At the transition-state theory on optB88-vdW//r2SCAN+rVV10 level, the reaction HfCp2Me2 → C12H15Hf* + H* (by C-H scission; HfCp2Me2 = bis(cyclopentadienyl)dimethylhafnium) at a full inhibitor layer of butanethiol (bound by BuSH → C4H9S* + ½ H2; 5.7 per nm²), less one molecule per cell, on bare Ru(0001) (1.57 nm² cell, gas at 10 Pa) (remark: not checked against measurements; an unconfirmed saddle; assumes that the H is carried off; the inhibitors move aside, over an unknown barrier; with estimated vibrations) shows a lg(r_net / s⁻¹) per site, competing pathways excluded, T = 150 °C of -16.1, a lg(r_net / s⁻¹) per site, competing pathways excluded, T = 250 °C of -13.7 and a lg(r_net / s⁻¹) per site, competing pathways excluded, T = 350 °C of -12.0. According to transition-state theory on ωB97M-V//r2SCAN+rVV10, the reaction [C7H18NO2Si]* + Ru(tmm)(CO)3 → [C7H18NO2Si]Ru(tmm)(CO)2* + CO (Ru(tmm)(CO)3 = tricarbonyl(trimethylenemethane)ruthenium) at a full inhibitor layer of (3-aminopropyl)triethoxysilane (bound by APTES + H* → SiC7H18NO2* + C2H6O; 0.7 per nm²) on methylated amorphous SiO2 (a model of SiOCH), with 2.8 Si-CH3 and 1.4 OH per nm² (1.45 nm² cell, gas at 10 Pa) (remark: not checked against measurements; an unconfirmed saddle; one patch of a glass that a learned potential made; the slab may have a lower form; with estimated vibrations) has a lg(r_net / s⁻¹) per site, competing pathways excluded, T = 150 °C of -14.9, a lg(r_net / s⁻¹) per site, competing pathways excluded, T = 250 °C of -12.1 and a lg(r_net / s⁻¹) per site, competing pathways excluded, T = 350 °C of -10.3. According to transition-state theory on r2SCAN+rVV10, the reaction AlCl3 → AlCl2* + Cl* at a full inhibitor layer of aniline (bound by aniline → C6H6N* + ½ H2; 2.7 per nm²), less one molecule per cell, on bare (110) face of tungsten (1.48 nm² periodic slab, gas held at 10 Pa) (remark: not checked against measurements; the product can fall back, so it assumes a further step that takes 1 s; with estimated vibrations) has a lg(r_net / s⁻¹) per site, competing pathways excluded, T = 150 °C of 0.5, a lg(r_net / s⁻¹) per site, competing pathways excluded, T = 250 °C of 0.4 and a lg(r_net / s⁻¹) per site, competing pathways excluded, T = 350 °C of 0.3. According to transition-state theory on r2SCAN+rVV10, the reaction [C2H3O2]* + Ru(EtCp)(dmpd) → dmpd* + [C2H3O2]Ru(EtCp)* (Ru(EtCp)(dmpd) = (2,4-dimethylpentadienyl)(ethylcyclopentadienyl)ruthenium) at a full inhibitor layer of acetic acid (bound by AcOH → C2H3O2* + ½ H2; 6.7 per nm²) on bare (111) face of copper (1.48 nm² periodic slab, gas held at 10 Pa) (remark: not checked against measurements; a surface atom is drawn up, over an unknown barrier; from a constrained structure, not a true saddle; the final products' energy is unknown; with estimated vibrations) has a lg(r_net / s⁻¹) per site, competing pathways excluded, T = 150 °C of -48.5, a lg(r_net / s⁻¹) per site, competing pathways excluded, T = 250 °C of -39.4 and a lg(r_net / s⁻¹) per site, competing pathways excluded, T = 350 °C of -33.2. At the transition-state theory on optB88-vdW//r2SCAN+rVV10 level, the reaction HfCl4 → HfCl3* + Cl* at a full inhibitor layer of trimethoxy(propyl)silane (bound by Si(nPr)(OMe)3 → SiC6H15O3* + ½ H2; 1.4 per nm²), less one molecule per cell, on bare (0001) face of cobalt (1.47 nm² periodic slab, gas held at 10 Pa) (remark: not checked against measurements; from a constrained structure, not a true saddle; the product can fall back, so it assumes a further step that takes 1 s; with estimated vibrations) shows a lg(r_net / s⁻¹) per site, competing pathways excluded, T = 150 °C of -0.9, a lg(r_net / s⁻¹) per site, competing pathways excluded, T = 250 °C of -0.5 and a lg(r_net / s⁻¹) per site, competing pathways excluded, T = 350 °C of -0.2. According to transition-state theory on rev-vdW-DF2//r2SCAN+rVV10, the reaction AlCl3 → AlCl2* + Cl* at a full inhibitor layer of butanethiol (bound by BuSH → C4H9S* + ½ H2; 5.9 per nm²), less one molecule per cell, on bare (110) face of molybdenum (1.54 nm² periodic slab, gas held at 10 Pa) (remark: not checked against measurements; from a constrained structure, not a true saddle; the top may be a constrained point on the way into the layer; with estimated vibrations) has a lg(r_net / s⁻¹) per site, competing pathways excluded, T = 150 °C of -3.9, a lg(r_net / s⁻¹) per site, competing pathways excluded, T = 250 °C of -3.2 and a lg(r_net / s⁻¹) per site, competing pathways excluded, T = 350 °C of -2.7. According to transition-state theory on rev-vdW-DF2//r2SCAN+rVV10, the reaction O-[C4H12NSi]* + Ru(EtCp)2 → O-Ru(EtCp)* + [C4H12NSi]EtCp (Ru(EtCp)2 = bis(ethylcyclopentadienyl)ruthenium) at a full inhibitor layer of bis(dimethylamino)dimethylsilane (bound by SiMe2(NMe2)2 + H* → SiC4H12N* + C2H7N; 2.0 per nm²) on amorphous MoO3 slab with a surface OH density of 4.1 per nm², modeling the native oxide on molybdenum (1.46 nm² periodic slab, gas held at 10 Pa) (remark: not checked against measurements; a structure isn't fully relaxed; from a constrained structure, not a true saddle; one patch of a glass that a learned potential made; with estimated vibrations) has a lg(r_net / s⁻¹) per site, competing pathways excluded, T = 150 °C of -30.6, a lg(r_net / s⁻¹) per site, competing pathways excluded, T = 250 °C of -24.9 and a lg(r_net / s⁻¹) per site, competing pathways excluded, T = 350 °C of -21.0. According to transition-state theory on optB88-vdW//r2SCAN+rVV10, the reaction O-H* + Ru(EtCp)2 → O-Ru(EtCp)* + EtCpH (Ru(EtCp)2 = bis(ethylcyclopentadienyl)ruthenium) at a full inhibitor layer of aniline (bound by aniline + OH* → C6H6N* + H2O; 4.9 per nm²) on (0001) facet of wurtzite-type ZnO bearing 5.6 bridging hydroxyl (OH) groups per square nanometer (1.44 nm² periodic slab, gas held at 10 Pa) (remark: not checked against measurements; from a constrained structure, not a true saddle; the final products' energy is unknown; the polar slab has an unscreened field; with estimated vibrations) has a lg(r_net / s⁻¹) per site, competing pathways excluded, T = 150 °C of -105.6, a lg(r_net / s⁻¹) per site, competing pathways excluded, T = 250 °C of -85.7 and a lg(r_net / s⁻¹) per site, competing pathways excluded, T = 350 °C of -72.1. According to transition-state theory on HSE06-D3(BJ)//r2SCAN+rVV10, the reaction O-H* + ZrCl4 → O-ZrCl3* + HCl at a full inhibitor layer of butanethiol (bound by BuSH + OH* → C4H9S* + H2O; 3.3 per nm²) on amorphous HfO2 surface with an OH density of 6.7 nm⁻² (1.19 nm² periodic slab, gas held at 10 Pa) (remark: not checked against measurements; from a constrained structure, not a true saddle; one patch of a glass that a learned potential made; the separated products may be too high; with estimated vibrations) has a lg(r_net / s⁻¹) per site, competing pathways excluded, T = 150 °C of 3.2, a lg(r_net / s⁻¹) per site, competing pathways excluded, T = 250 °C of 4.1 and a lg(r_net / s⁻¹) per site, competing pathways excluded, T = 350 °C of 4.1. At the transition-state theory on r2SCAN+rVV10 level, the reaction [C4H9S]* + AlH3(NMe3) → H* + [C4H9S]AlH2(NMe3) (AlH3(NMe3) = trihydrido(trimethylamine)aluminium) at a full inhibitor layer of butanethiol (bound by BuSH → C4H9S* + ½ H2; 5.6 per nm²), less one molecule per cell, on bare TiN(100) (1.78 nm² cell, gas at 10 Pa) (remark: not checked against measurements; from a constrained structure, not a true saddle; its electronic state is in doubt; the products lie above the transition state; the reference layer relaxed to a lower form; the separated products may be too high; the top may be a constrained point on the way into the layer; with estimated vibrations) shows a lg(r_net / s⁻¹) per site, competing pathways excluded, T = 150 °C of -5.5, a lg(r_net / s⁻¹) per site, competing pathways excluded, T = 250 °C of -3.3 and a lg(r_net / s⁻¹) per site, competing pathways excluded, T = 350 °C of -2.0. According to transition-state theory on r2SCAN+rVV10, the reaction Si-H* + Ru(tmm)(CO)3 → Si-Ru(CO)3(tmm·H)* (Ru(tmm)(CO)3 = tricarbonyl(trimethylenemethane)ruthenium) on β-Si3N4(0001) with 6.0 Si-H/nm² and 6.0 NH/nm² (1.50 nm² periodic slab, gas held at 10 Pa) (remark: this method missed its lab check on sticking probabilities; from a constrained structure, not a true saddle; the product can fall back, so it assumes a further step that takes 1 s; with estimated vibrations) has a lg(r_net / s⁻¹) per site, competing pathways excluded, T = 150 °C of -20.1, a lg(r_net / s⁻¹) per site, competing pathways excluded, T = 250 °C of -18.0, a lg(r_net / s⁻¹) per site, competing pathways excluded, T = 350 °C of -17.4 and a lg(r_net / s⁻¹) per site, competing pathways excluded, T = 450 °C of -17.0. According to transition-state theory on rev-vdW-DF2//r2SCAN+rVV10, the reaction Si-H* + Ge2H6 → Si-GeH2(GeH3)* + H2 on Si(110):H with one Si–H bond per top-layer atom (1.25 nm² periodic slab, gas held at 10 Pa) (remark: this method missed its lab check on sticking probabilities; a lower path may exist; with estimated vibrations) has a lg(r_net / s⁻¹) per site, competing pathways excluded, T = 150 °C of -24.8, a lg(r_net / s⁻¹) per site, competing pathways excluded, T = 250 °C of -19.8, a lg(r_net / s⁻¹) per site, competing pathways excluded, T = 350 °C of -16.4 and a lg(r_net / s⁻¹) per site, competing pathways excluded, T = 450 °C of -13.9. At the transition-state theory on HSE06-D3(BJ)//r2SCAN+rVV10 level, the reaction O-H* + MoO2(acac)2 → O-MoO2(acac)* + Hacac (MoO2(acac)2 = bis(acetylacetonato)dioxomolybdenum) at a full inhibitor layer of acetic acid (bound by AcOH + OH* → C2H3O2* + H2O; 5.4 per nm²) on amorphous Al2O3 surface with an OH density of 7.2 nm⁻² (1.11 nm² periodic slab, gas held at 10 Pa) (remark: not checked against measurements; crowded by its periodic images; one patch of a glass that a learned potential made; the inhibitors move aside, over an unknown barrier; the reference layer relaxed to a lower form; the slab has a lower form; with estimated vibrations) shows a lg(r_net / s⁻¹) per site, competing pathways excluded, T = 150 °C of -26.6, a lg(r_net / s⁻¹) per site, competing pathways excluded, T = 250 °C of -22.4 and a lg(r_net / s⁻¹) per site, competing pathways excluded, T = 350 °C of -19.5. At the transition-state theory on r2SCAN+rVV10 level, the reaction Ru(EtCp)2 → C14H17Ru* + H* (by C-H scission; Ru(EtCp)2 = bis(ethylcyclopentadienyl)ruthenium) at a full inhibitor layer of butanethiol (bound by BuSH → C4H9S* + ½ H2; 7.0 per nm²), less one molecule per cell, on bare Rh(111) (0.99 nm² cell, gas at 10 Pa) (remark: not checked against measurements; a higher saddle may lie on the way; assumes that the H is carried off; r2SCAN+rVV10's magnetism here may be an artefact; the reference layer relaxed to a lower form; with estimated vibrations) shows a lg(r_net / s⁻¹) per site, competing pathways excluded, T = 150 °C of -35.0, a lg(r_net / s⁻¹) per site, competing pathways excluded, T = 250 °C of -28.6 and a lg(r_net / s⁻¹) per site, competing pathways excluded, T = 350 °C of -24.2.